Calculations on AgHS (space group Aem2) with HSE06+D3 yield a mean atomic volume of 19.1 Å³/atom.

Calculations on tetragonal Mg₂STe (space group I4̄2d, no. 122) (at 3 GPa) with vdW-DF-C09 yield a mean atomic volume of 26.5 Å³/atom.